Simulation summary

[PET-MAD-S 1.6 (machine-learned potential)] CaZrN₂ (I-42d, no. 122) (remark: doubtful: the cell is unstable against strain in DFT): Hill shear modulus = 23.61 GPa, E_Hill = 63.73 GPa, second-order elastic constant C11 = 194.6 GPa, second-order elastic constant C12 = 73.20 GPa, second-order elastic constant C13 = 96.76 GPa, second-order elastic constant C33 = 72.97 GPa
[SevenNet-l3i5 (machine-learned potential)] Al₄AsSb₃ (R3m, no. 160): Hill shear modulus = 18.53 GPa, E_Hill = 49.65 GPa, second-order elastic constant C11 = 75.26 GPa, second-order elastic constant C12 = 37.06 GPa, second-order elastic constant C13 = 38.12 GPa, second-order elastic constant C33 = 89.62 GPa
[PET-MAD-S 1.6 (machine-learned potential)] LuWF₆ (Fm-3m, no. 225): Hill shear modulus = 31.29 GPa, E_Hill = 84.55 GPa, second-order elastic constant C11 = 261.6 GPa, second-order elastic constant C12 = 11.34 GPa, second-order elastic constant C44 = 5.65 GPa, Poisson's ratio (Hill) = 0.351
[PET-MAD-S 1.6 (machine-learned potential)] Y₂ScAlN₄ (Pmmm, no. 47): Hill shear modulus = 123.4 GPa, E_Hill = 299.2 GPa, Poisson's ratio (Hill) = 0.212, polycrystalline longitudinal elastic wave velocity v_l = 8.178 km/s, aggregate shear-wave velocity V_S = 4.943 km/s, θ_D from the mean sound velocity = 699.7 K
[DFT-PBEsol] MgMo₅Se₈ (F-43m, no. 216): Hill shear modulus = 23.98 GPa, E_Hill = 67.12 GPa, second-order elastic constant C11 = 144.0 GPa, second-order elastic constant C12 = 94.91 GPa, second-order elastic constant C44 = 23.61 GPa, Poisson's ratio (Hill) = 0.400
[MACE-MPA-0 (machine-learned potential)] ThRhSb (F-43m): Hill shear modulus = 46.85 GPa, E_Hill = 124.8 GPa, second-order elastic constant C11 = 202.7 GPa, second-order elastic constant C12 = 84.57 GPa, second-order elastic constant C44 = 40.10 GPa, Poisson's ratio (Hill) = 0.332
[MACE-MPA-0 (machine-learned potential)] Mn5Ga (Cmmm) (remark: doubtful: it relaxed to a cell whose proportions differ from the given one's by over 8%): Hill shear modulus = 74.07 GPa, E_Hill = 192.4 GPa, Poisson's ratio (Hill) = 0.299, polycrystalline longitudinal elastic wave velocity v_l = 5.662 km/s, aggregate shear-wave velocity V_S = 3.032 km/s, θ_D from the mean sound velocity = 442.4 K
[MACE-MPA-0 (machine-learned potential)] Y₃ScGa₄O₁₂ (Pm, no. 6), lattice fixed to that of Y₃ScAl₄O₁₂: Hill shear modulus = 97.10 GPa, E_Hill = 259.2 GPa, Poisson's ratio (Hill) = 0.335, polycrystalline longitudinal elastic wave velocity v_l = 7.858 km/s, aggregate shear-wave velocity V_S = 3.918 km/s, θ_D from the mean sound velocity = 602.1 K